DFT results

According to harmonic transition-state theory on optB88-vdW//rev-vdW-DF2, the reaction HCHO* → HCO* + H* on Ru(0001) precovered with 1.9 (MeCp) per nm² (1.59 nm² cell) (remark: the same calculation in rev-vdW-DF2 missed its lab check on clean surfaces' barriers; any barrier to entering the layer is left out) has a log10 γ (reaction probability per gas-phase collision with the surface, no blocking by the layer, 300 °C) of 0.0.

At the harmonic transition-state theory on RPBE//rev-vdW-DF2 level, SiHCl3* dissociation into SiHCl2* and Cl* on Si-terminated NbSi2(10-12) with 16.9 preadsorbed Nb atoms per nm² (slab area 1.53 × 10⁻¹⁴ cm² per cell) (remark: the surface itself rearranges; counts from the reactant's rearranged layer; the layer is metastable; the path may rise further; only an estimate, as no saddle converged; may be too fast, as any rise to the separated fragments isn't counted; a reactant or product has no intact minimum) shows a log10 of the reaction probability per incident gas molecule at 300 °C of -6.1.